{"compound": "rocksalt-structured SrO/BaO superlattice with (111) interfaces", "system": "2/1 cation-layer stacking, stress-free, P-3m1 symmetry, a_pc ≤ b_pc ≤ c_pc", "method": "DFT-LDA", "remark": "the same calculation in PBEsol on the r2SCAN+rVV10 structure missed its lab check", "optical permittivity along a": 4.06, "optical permittivity along b": 4.06, "optical permittivity along c": 4.06}
{"compound": "magnesia (MgO)", "system": "Al at an interstitial site (Al_i), defects of charge +3, ignoring scattering from mobile carriers", "method": "HSE06 (partly with r²SCAN force constants) + T-matrix and Boltzmann transport", "remark": "the same calculation in r2SCAN missed its lab check on dopants that give free carriers; the defect's scattering is probably a little low", "lattice thermal conductivity at 300 K (1e17 defects/cm³) [W/(m K)]": 54.8, "lattice thermal conductivity at 300 K (1e18 defects/cm³) [W/(m K)]": 54.3, "lattice thermal conductivity at 300 K (1e19 defects/cm³) [W/(m K)]": 50.0, "lattice thermal conductivity at 300 K (1e20 defects/cm³) [W/(m K)]": 31.7, "lattice thermal conductivity at 300 K (1e21 defects/cm³) [W/(m K)]": 13.2}
{"compound": "stannite Cu2HgSnTe4", "system": "at the r2SCAN equilibrium geometry", "method": "r²SCAN + Boltzmann transport with a constant mean free path", "remark": "not checked against measurements; without dispersion, so weakly bound layers or chains may lie too far apart; its Fermi surface is small, so slight doping could change this greatly; it has a gap, or nearly one, in some functional, so may be no metal", "transverse orbital magnetoresistance Δρ/ρ (averaged over three axes, with field times mean free path at 100 T nm) [%]": 7.4, "transverse orbital magnetoresistance Δρ/ρ (averaged over three axes, with field times mean free path at 1000 T nm) [%]": 330, "longitudinal orbital magnetoresistance Δρ/ρ (averaged over three axes, with field times mean free path at 100 T nm) [%]": 1.8, "longitudinal orbital magnetoresistance Δρ/ρ (averaged over three axes, with field times mean free path at 1000 T nm) [%]": 11}
{"compound": "amorphous SiO2 with 4.1 Si-CH3 per nm²", "system": "etch step (*O)3Si(CH3) + H2O(g) → (*O)3Si(OH) + CH4(g) (H2O replacing CH3), at the Si that starts bonded to O at 1.62, O at 1.64, O at 1.67 and C at 1.85 Å, whose 1.85 Å bond breaks, 1.45 nm² cell", "method": "rev-vdW-DF2//r²SCAN+rVV10", "remark": "not checked against measurements; may include the release of crowding strain; one patch of a glass that a learned potential made; one site of one small amorphous model", "reaction energy (from the separated reactants to the separated products) [eV]": -1.13, "reaction energy (from the separated reactants to the adsorbed products, before desorption) [eV]": -1.34, "desorption energy of the gaseous product [eV]": 0.21}